According to HSE06, CaZn4O5 (space group I-4) has a formation energy of -1.8 eV per atom.

At the r2SCAN+rVV10 level, Li3Be2I7 (space group C2/m) shows a formation energy of -1.0 eV per atom.